Simulation summary

YbBrCl$_{2}$ (C2/m) by r2SCAN+rVV10 → hole mass (at 14° from the normal to the bc plane) 1.4 m_e, hole mass (along b) 2.6 m_e, hole mass (at 14° from c) 6.2 m_e
La$_{2}$Rh$_{4}$GeSb$_{3}$ (P$\bar{4}$m2) by DFT-r2SCAN (remark: metallic, and in good metals electrons carry most of the heat) → bulk over shear modulus 3.02, longitudinal sound speed 4.53 km/s, transverse sound speed 2.17 km/s, mean sound speed 2.44 km/s, Debye temperature 264 K, minimum lattice thermal conductivity 0.65 W/(m K)
Al$_{2}$GeBr$_{8}$ (C2/m) by r2SCAN+rVV10 → nearest neighbours (Al–Br) 2.26 Å, nearest neighbours (Ge–Br) 2.81 Å
Rb$_{3}$Hg$_{2}$Cl$_{7}$ (I4/mmm) by r2SCAN+rVV10 → electron density of states mass 0.50 m_e, effective density of conduction states at 300 K 8.8e+18 per cm³, distance to the next conduction band 1.50 eV, hole mass 0.95 m_e, hole density of states mass 3.1 m_e, effective density of valence states at 300 K 1.4e+20 per cm³